Calculated properties

With ωB97X-D3(BJ), we obtain for gaseous TiCl4(py)⁺ (doublet, cation of: tetrachloro(pyridine)titanium) a distance from the Ti centre to the nearest ligand Cl atom of 2.128 Å, a longest Ti–Cl distance from the central atom to a ligand of 2.328 Å, a Ti–N distance of 2.110 Å, a smallest Cl–Ti–Cl bond angle of 65 deg, a maximum Cl–Ti–Cl valence angle of 126 deg and a smallest angle between Ti–Cl and Ti–N bonds at the same Ti atom of 83 deg.